First-principles data

With DFT-PBEsol, we obtain for Cu₃Au₄Co (No. 47) a ΔEf of 0.05 eV/atom.
Calculations on Lu3O (R-3c) with MACE-MPA-0 (machine-learned potential) yield a ΔEf of -1.44 eV/atom.